Calculated properties

1. Sr₂Ag intermetallic (Pnnm, no. 58): DFT-LDA density of states within about 0.2 eV of the Fermi level 0.666 states/eV per atom
2. AlZrTa intermetallic (Cmme, no. 67): HSE density of states within about 0.2 eV of the Fermi level 0.920 states/eV per atom